Computed values

At the DFT-r2SCAN level, monoclinic C$_5$NSc$_{12}$ in C2/m shows a 3d-projected local density of states at the Fermi level per eV per scandium atom of 0.53, a 2p-projected local density of states at the Fermi level per eV per carbon atom of 0.038 and a 2p-projected local density of states at the Fermi level per eV per nitrogen atom of 0.031.
According to DFT-r2SCAN, cubic AlCr$_4$Ti in F$\bar{4}$3m has a 3d-projected local density of states at the Fermi level per eV per titanium atom of 1.11, a 3d-projected local density of states at the Fermi level per eV per chromium atom of 0.75 and a 3p-projected local density of states at the Fermi level per eV per aluminum atom of 0.13.
At the DFT-r2SCAN level, tetragonal B$_2$C$_3$Ni$_2$Th$_3$ in I4/mmm shows a 6d-projected local density of states at the Fermi level per eV per thorium atom of 0.34, a 5f-projected local density of states at the Fermi level per eV per thorium atom of 0.22, a 3d-projected local density of states at the Fermi level per eV per nickel atom of 0.60, a 2p-projected local density of states at the Fermi level per eV per boron atom of 0.23 and a 2p-projected local density of states at the Fermi level per eV per carbon atom of 0.26.
According to DFT-r2SCAN, hexagonal Bi$_2$FeHf$_6$ in P$\bar{6}$2m has a 5d-projected local density of states at the Fermi level per eV per hafnium atom of 0.64, a 3d-projected local density of states at the Fermi level per eV per iron atom of 0.95, a 6s-projected local density of states at the Fermi level per eV per bismuth atom of 0.004 and a 6p-projected local density of states at the Fermi level per eV per bismuth atom of 0.051.
According to DFT-r2SCAN, La3Ni7Ge4 in C2/m has a 5d-projected local density of states at the Fermi level per eV per lanthanum atom of 0.45, a 4f-projected local density of states at the Fermi level per eV per lanthanum atom of 0.068, a 3d-projected local density of states at the Fermi level per eV per nickel atom of 0.56, a 4s-projected local density of states at the Fermi level per eV per germanium atom of 0.024 and a 4p-projected local density of states at the Fermi level per eV per germanium atom of 0.42.
According to DFT-r2SCAN, hexagonal Ge$_3$La$_3$Sc$_2$ in P6$_3$/mcm has a 5d-projected local density of states at the Fermi level per eV per lanthanum atom of 0.60, a 4f-projected local density of states at the Fermi level per eV per lanthanum atom of 0.052, a 3d-projected local density of states at the Fermi level per eV per scandium atom of 1.10, a 4s-projected local density of states at the Fermi level per eV per germanium atom of 0.006 and a 4p-projected local density of states at the Fermi level per eV per germanium atom of 0.10.
According to DFT-r2SCAN, tetragonal AlPt$_5$Zn$_4$ in P4/mmm has a 5d-projected local density of states at the Fermi level per eV per platinum atom of 0.16, a 3d-projected local density of states at the Fermi level per eV per zinc atom of 0.007 and a 3p-projected local density of states at the Fermi level per eV per aluminum atom of 0.21.
At the DFT-r2SCAN level, rhombohedral Ti$_2$Zn$_9$Zr in R$\bar{3}$m shows a 4d-projected local density of states at the Fermi level per eV per zirconium atom of 1.37, a 3d-projected local density of states at the Fermi level per eV per titanium atom of 0.94 and a 3d-projected local density of states at the Fermi level per eV per zinc atom of 0.010.
According to DFT-r2SCAN, monoclinic C$_6$Ta$_5$V in C2/m has a 5d-projected local density of states at the Fermi level per eV per tantalum atom of 0.34, a 3d-projected local density of states at the Fermi level per eV per vanadium atom of 0.90 and a 2p-projected local density of states at the Fermi level per eV per carbon atom of 0.13.
At the DFT-r2SCAN level, D019 Co$_3$Pt shows a 3d-projected local density of states at the Fermi level per eV per cobalt atom of 0.47 and a 5d-projected local density of states at the Fermi level per eV per platinum atom of 0.16.
At the DFT-r2SCAN level, C14 Laves phase Mo$_2$Ni$_3$Si shows a 4d-projected local density of states at the Fermi level per eV per molybdenum atom of 0.90, a 3d-projected local density of states at the Fermi level per eV per nickel atom of 0.68 and a 3p-projected local density of states at the Fermi level per eV per silicon atom of 0.15.
According to DFT-r2SCAN, orthorhombic ScZr in Pmmn has a 3d-projected local density of states at the Fermi level per eV per scandium atom of 1.16 and a 4d-projected local density of states at the Fermi level per eV per zirconium atom of 1.18.
According to DFT-r2SCAN, DyNiB4 in I4/mmm has a 5d-projected local density of states at the Fermi level per eV per dysprosium atom of 0.41, a 3d-projected local density of states at the Fermi level per eV per nickel atom of 0.63 and a 2p-projected local density of states at the Fermi level per eV per boron atom of 0.14.
According to DFT-r2SCAN, monoclinic Ca$_8$MgRh$_2$ in C2/m has a 3d-projected local density of states at the Fermi level per eV per calcium atom of 0.49 and a 4d-projected local density of states at the Fermi level per eV per rhodium atom of 0.22.
According to r2SCAN+rVV10, AgSn3Se4 in I4/mmm has a 4d-projected local density of states at the Fermi level per eV per silver atom of 0.17, a 5s-projected local density of states at the Fermi level per eV per tin atom of 0.20, a 5p-projected local density of states at the Fermi level per eV per tin atom of 0.14 and a 4p-projected local density of states at the Fermi level per eV per selenium atom of 0.37.
According to DFT-r2SCAN, YHf3Ir2 in Pmc21 has a 4d-projected local density of states at the Fermi level per eV per yttrium atom of 0.77, a 5d-projected local density of states at the Fermi level per eV per hafnium atom of 0.83 and a 5d-projected local density of states at the Fermi level per eV per iridium atom of 0.23.
At the DFT-r2SCAN level, Sr2PtAu in P21/m shows a 4d-projected local density of states at the Fermi level per eV per strontium atom of 0.37, a 5d-projected local density of states at the Fermi level per eV per platinum atom of 0.11 and a 5d-projected local density of states at the Fermi level per eV per gold atom of 0.031.
According to DFT-r2SCAN, monoclinic Ga$_2$Mg$_8$Rh in C2/m has a 4d-projected local density of states at the Fermi level per eV per rhodium atom of 0.21, a 4s-projected local density of states at the Fermi level per eV per gallium atom of 0.039 and a 4p-projected local density of states at the Fermi level per eV per gallium atom of 0.66.
According to DFT-r2SCAN, Ca3Ni6Pd2Pt in R-3m has a 3d-projected local density of states at the Fermi level per eV per calcium atom of 0.13, a 3d-projected local density of states at the Fermi level per eV per nickel atom of 0.76, a 4d-projected local density of states at the Fermi level per eV per palladium atom of 0.25 and a 5d-projected local density of states at the Fermi level per eV per platinum atom of 0.20.
At the DFT-r2SCAN level, monoclinic BCrNi in C2/m shows a 3d-projected local density of states at the Fermi level per eV per chromium atom of 0.64, a 3d-projected local density of states at the Fermi level per eV per nickel atom of 0.46 and a 2p-projected local density of states at the Fermi level per eV per boron atom of 0.12.
According to DFT-r2SCAN, triclinic AlGaMo in P$\bar{1}$ has a 4d-projected local density of states at the Fermi level per eV per molybdenum atom of 0.48, a 4s-projected local density of states at the Fermi level per eV per gallium atom of 0.014, a 4p-projected local density of states at the Fermi level per eV per gallium atom of 0.072 and a 3p-projected local density of states at the Fermi level per eV per aluminum atom of 0.072.
According to r2SCAN+rVV10, Ba3InBi3 in Pnma has a 5d-projected local density of states at the Fermi level per eV per barium atom of 0.003, a 5s-projected local density of states at the Fermi level per eV per indium atom of 0.007, a 5p-projected local density of states at the Fermi level per eV per indium atom of 0.003, a 6s-projected local density of states at the Fermi level per eV per bismuth atom of 0.00 and a 6p-projected local density of states at the Fermi level per eV per bismuth atom of 0.015.
At the DFT-r2SCAN level, monoclinic Ga$_3$Ir$_2$La$_3$ in C2/m shows a 5d-projected local density of states at the Fermi level per eV per lanthanum atom of 0.38, a 4f-projected local density of states at the Fermi level per eV per lanthanum atom of 0.070, a 5d-projected local density of states at the Fermi level per eV per iridium atom of 0.22, a 4s-projected local density of states at the Fermi level per eV per gallium atom of 0.027 and a 4p-projected local density of states at the Fermi level per eV per gallium atom of 0.39.
At the DFT-r2SCAN level, Ba6Ag2AuO in P21/c shows a 5d-projected local density of states at the Fermi level per eV per barium atom of 0.74, a 4d-projected local density of states at the Fermi level per eV per silver atom of 0.024, a 5d-projected local density of states at the Fermi level per eV per gold atom of 0.027 and a 2p-projected local density of states at the Fermi level per eV per oxygen atom of 0.062.
According to DFT-r2SCAN, rhombohedral Ni$_2$RhSn$_4$ in R$\bar{3}$m has a 3d-projected local density of states at the Fermi level per eV per nickel atom of 0.38, a 4d-projected local density of states at the Fermi level per eV per rhodium atom of 0.45, a 5s-projected local density of states at the Fermi level per eV per tin atom of 0.049 and a 5p-projected local density of states at the Fermi level per eV per tin atom of 0.25.
At the DFT-r2SCAN level, monoclinic Al$_2$Au$_5$Zn in C2/c shows a 5d-projected local density of states at the Fermi level per eV per gold atom of 0.083, a 3d-projected local density of states at the Fermi level per eV per zinc atom of 0.009 and a 3p-projected local density of states at the Fermi level per eV per aluminum atom of 0.38.
At the DFT-r2SCAN level, Rh2CuAl3 in Cmmm shows a 4d-projected local density of states at the Fermi level per eV per rhodium atom of 0.56, a 3d-projected local density of states at the Fermi level per eV per copper atom of 0.12 and a 3p-projected local density of states at the Fermi level per eV per aluminum atom of 0.24.
According to DFT-r2SCAN, tetragonal CaCu$_2$P$_2$ in P4/nmm has a 3d-projected local density of states at the Fermi level per eV per calcium atom of 0.14, a 3d-projected local density of states at the Fermi level per eV per copper atom of 0.19 and a 3p-projected local density of states at the Fermi level per eV per phosphorus atom of 0.44.
According to DFT-r2SCAN, Ti8MnAl2 in Immm has a 3d-projected local density of states at the Fermi level per eV per titanium atom of 0.77, a 3d-projected local density of states at the Fermi level per eV per manganese atom of 0.27 and a 3p-projected local density of states at the Fermi level per eV per aluminum atom of 0.18.
At the DFT-r2SCAN level, RhAuSn4 in P4/mmm shows a 4d-projected local density of states at the Fermi level per eV per rhodium atom of 0.39, a 5d-projected local density of states at the Fermi level per eV per gold atom of 0.10, a 5s-projected local density of states at the Fermi level per eV per tin atom of 0.098 and a 5p-projected local density of states at the Fermi level per eV per tin atom of 0.25.
At the DFT-r2SCAN level, orthorhombic CoNiRhV in Pmmm shows a 3d-projected local density of states at the Fermi level per eV per vanadium atom of 0.62, a 3d-projected local density of states at the Fermi level per eV per cobalt atom of 0.54, a 3d-projected local density of states at the Fermi level per eV per nickel atom of 0.25 and a 4d-projected local density of states at the Fermi level per eV per rhodium atom of 0.25.
According to DFT-r2SCAN, tetragonal As$_2$CoFeLa in I$\bar{4}$m2 has a 5d-projected local density of states at the Fermi level per eV per lanthanum atom of 0.39, a 4f-projected local density of states at the Fermi level per eV per lanthanum atom of 0.11, a 3d-projected local density of states at the Fermi level per eV per iron atom of 0.70, a 3d-projected local density of states at the Fermi level per eV per cobalt atom of 0.68, a 4s-projected local density of states at the Fermi level per eV per arsenic atom of 0.017 and a 4p-projected local density of states at the Fermi level per eV per arsenic atom of 0.16.